First-principles data

V6W5Mo (Immm, #71)
functional: BEEF-vdW
remark: doubtful: it includes the strain energy of another functional's geometry
formation enthalpy: -0.07 eV/atom